Computed values

SiGe (F-43m) with Se on 3.12% of the Si sites (7.3×10²⁰ cm⁻³), ordered alloy, periodic array of neutral dopants, at the undoped r2SCAN lattice, site symmetry -43m, no spin-orbit coupling
functional: TASK on r2SCAN geometries
remark: not checked against measurements; its carriers are neither clearly free nor bound
computed mean in-gap impurity-band position ⟨E_IB⟩ − E_VBM: 0.95 eV
computed lower edge of the in-gap impurity band relative to the VBM: 0.47 eV
computed highest energy of the in-gap dopant band relative to the VB edge: 1.13 eV
proportion of in-gap impurity band states occupied by electrons: 97 %
weight of the in-gap impurity states on the Se site: 12 %
contribution of the atoms neighboring Se to the in-gap impurity band: 45 %

InP:Sn (F-43m, [Sn] = 1.2×10²¹ cm⁻³, 6.25% of the P sublattice), neutral dopants in a periodic supercell, lattice constants fixed at the undoped r2SCAN+rVV10 values, without SOC
functional: TASK on r2SCAN geometries
remark: not checked against measurements; its carriers are neither clearly free nor bound; the valence band edge is ill-defined
computed mean in-gap impurity-band position ⟨E_IB⟩ − E_VBM: 0.13 eV
computed lower edge of the in-gap impurity band relative to the VBM: -0.18 eV
computed highest energy of the in-gap dopant band relative to the VB edge: 0.48 eV
proportion of in-gap impurity band states occupied by electrons: 76 %
weight of the in-gap impurity states on the Sn site: 26 %
contribution of the atoms neighboring Sn to the in-gap impurity band: 21 %

MgZnO2 (Pmc21) with Hf on 3.12% of the Zn sites (6.6×10²⁰ cm⁻³), ordered alloy, periodic array of neutral dopants, at the undoped r2SCAN lattice, no spin-orbit coupling
functional: r2SCAN
remark: not checked against measurements
computed mean in-gap impurity-band position ⟨E_IB⟩ − E_VBM: 2.85 eV
computed lower edge of the in-gap impurity band relative to the VBM: 2.46 eV
computed highest energy of the in-gap dopant band relative to the VB edge: 2.96 eV
proportion of in-gap impurity band states occupied by electrons: 100 %
weight of the in-gap impurity states on the Hf site: 2 %
contribution of the atoms neighboring Hf to the in-gap impurity band: 1 %

MgZnO2 (Pmc21) with Zr on 6.25% of the Zn sites (1.3×10²¹ cm⁻³), ordered alloy, periodic array of neutral dopants, at the undoped r2SCAN lattice, no spin-orbit coupling
functional: LAK on r2SCAN geometries
remark: not checked against measurements
computed mean in-gap impurity-band position ⟨E_IB⟩ − E_VBM: 2.94 eV
computed lower edge of the in-gap impurity band relative to the VBM: 2.49 eV
computed highest energy of the in-gap dopant band relative to the VB edge: 3.04 eV
proportion of in-gap impurity band states occupied by electrons: 100 %
weight of the in-gap impurity states on the Zr site: 3 %
contribution of the atoms neighboring Zr to the in-gap impurity band: 2 %